At the r2SCAN+rVV10 level, amorphous B63Al37 oxynitride with 24% N (remark: a learned potential made the glass) shows a specific heat capacity in the harmonic approximation at 500 K of 1.15 J g⁻¹ K⁻¹ and a specific heat capacity in the harmonic approximation at 600 K of 1.24 J g⁻¹ K⁻¹.